Simulation summary

SnPtCa in Pnma
functional: r2SCAN meta-GGA
mean Bader basin volume (Ca): 13.8 Å³
mean Bader basin volume (Pt): 29.9 Å³
mean Bader basin volume (Sn): 23.5 Å³

Ba2SrTaO6 in P21/c
functional: r2SCAN meta-GGA
mean Bader basin volume (Ba): 24.0 Å³
mean Bader basin volume (Sr): 15.8 Å³
mean Bader basin volume (Ta): 8.9 Å³
mean Bader basin volume (O): 15.2 Å³